Simulation summary

Ti4GaSn (space group P-6m2), (11-20) surface, 4.6 Å film by PET-OMAD-S (machine-learned potential) => surface energy σ 1.56 J/m2
ordered Zr0.5Ti0.5As(11-20) surface (space group P-3m1, no. 164), 9.2 Å thin film by DFT (LDA) => density of states within about 0.2 eV of the Fermi energy 0.685 states/eV per atom
ordered InTe0.5Se0.5 (space group R-3m, no. 166), P(Se), 1 out of 7 by DFT-HSE06 => density of states within about 0.4 eV of the Fermi energy 0.380 states/eV per atom
W2Os4GaSn (space group P4/mmm) by r²SCAN-L => density of states within about 0.4 eV of the Fermi energy 0.702 states/eV per atom
Hf2Cu3Ga (space group Fmmm) by PET-OMat-S (machine-learned potential) => formation energy -0.24 eV per atom
stannite Cu2CdGeS4, Va(Cd)^{0}, 32-atom simulation cell, with respect to the elemental phases by PET-MAD-S 1.6 (machine-learned potential) => ΔEf 2.08 eV
Pb3SnSe4 (space group I4/mmm), (100) surface, 12.1 Å film by DFT-PBEsol => surface energy σ 0.18 J/m2
VIrCuGa(110) surface (space group F-43m, no. 216), 10.5 Å thin film by DFT-r2SCAN (remark: doubtful) => density of states within about 0.2 eV of the Fermi energy 0.375 states/eV per atom, DOS spin polarization near EF -12.84 %, largest atomic spin magnetic moment 1.800 μB